First-principles data

According to r2SCAN meta-GGA, a Ga atom (bonded to 4 O; 2.05 Å from the defect) at an O vacancy (charge +2; the missing O was bonded to 2 In, 1 Ga and 1 Zn; nearest metals Ga at 2.1 Å, In at 2.4 Å, Zn at 2.6 Å, In at 2.8 Å and Zn at 3.2 Å) in InGaZnO4 (amorphous) (remark: not checked against measurements; a learned potential made the glass; includes a lasting rearrangement of the glass; without the cell's charged background, about 0.2 eV higher per unit of positive charge; with the core hole its sign may differ) has a Ga 1s binding energy shift in the initial-state approximation, relative to the Ga mean in the pristine film of 0.13 eV and an initial-state ΔBE(Ga 1s) vs. the same atom without the defect of 0.18 eV.